{"compound": "N_O in low-density a-InGaZnO₄ (5.53 g/cm³)", "system": "at an O site originally bonded to Ga at 1.86 Å, Zn at 1.96 Å, In at 2.11 Å", "method": "HISS", "remark": "a learned potential made the glass; not checked against measurements, and a related check on crystals missed; one site in one model", "charge-state transition level (+/-) under the CBM [eV]": 1.24, "charge-state transition level (+/-) referenced to the VBM [eV]": 2.33}